crystal	symmetry	system	theory	result
RhCoAl2	P4/mmm	-	DFT (PBEsol)	frequency of the lowest Γ-point optical mode (negative values denote imaginary frequencies) 172.7 cm-1
intermetallic LaMn2Li3	#191	+2.4% [1-100] uniaxial strain	DFT (PBE)	magnetic moment per atom 0.00 μB/atom